Crystal; Space group; Functional; Remark; Bulk over shear modulus; Longitudinal sound speed [km/s]; Transverse sound speed [km/s]; Mean sound speed [km/s]; Debye temperature [K]; Minimum lattice thermal conductivity [W/(m K)]
Tb2Ru3Ge5; Ibam; r²SCAN; metallic, and in good metals electrons carry most of the heat; 1.91; 5.20; 2.89; 3.21; 368; 0.90
WOBr4; I4; r2SCAN+rVV10; -; 1.59; 2.46; 1.44; 1.59; 160; 0.34
GaBi; C2/m; r2SCAN+rVV10; metallic, and in good metals electrons carry most of the heat; 5.38; 2.75; 1.06; 1.20; 121; 0.31
La2Pt6Ge; C2/m; r²SCAN; metallic, and in good metals electrons carry most of the heat; 3.27; 3.89; 1.81; 2.04; 227; 0.59